Calculated properties

Crystal  Space group  Case  Functional  Remark  Result
wolframite-type ScTaO4  P2/c  -  PBE  -  computed band gap 4.02 eV
trigonal Ga<sub>3</sub>As<sub>2</sub>Sb  P3m1, #156  -  PET-MAD-S 1.6+D3(BJ) (machine-learned potential)  -  formation energy -0.34 eV/atom
tetragonal AuAg<sub>9</sub>In<sub>2</sub>  P4/mmm, #123  Au<sub>i</sub><sup>0</sup> center, 24-atom cell  PBEsol  -  largest shift of a host atom 1.636 Å
CeGe2LuMg  Cmmm, no. 65  -  r2SCAN+D3(BJ)  -  density of states within about 0.4 eV of the Fermi level 0.776 states/eV per atom; spin polarisation near the Fermi level 60.23 %; largest spin moment on one atom 0.768 μB
VF2  P42/mnm  (001) surface, 6.5 Å film  PBEsol  -  surface energy 1.06 J/m2
tetragonal ordered Hf<sub>0.5</sub>Zr<sub>0.25</sub>Ti<sub>0.25</sub>O<sub>2</sub>  I-42m, #121  -  LDA  doubtful: it includes the strain energy of another functional's geometry  energy of mixing from Hf3ZrO8 and ZrTi3O8 in the I-42m structure -22.65 meV/atom
TaNbPdS<sub>6</sub>  -  atomically thin sheet  PBEsol  -  mean distance to the nearest neighbour 2.390 Å; height between the outermost atoms 3.656 Å; lattice constant a 3.229 Å; lattice constant b 17.98 Å; mean distance from Ta to its 7 nearest neighbours 2.488 Å; mean distance from Nb to its 7 nearest neighbours 2.490 Å
orthorhombic In<sub>3</sub>PAs<sub>2</sub>  Imm2, #44  (100) surface plane, 6.4 Å film  SevenNet-0 (machine-learned potential)  -  surface energy 0.45 J/m2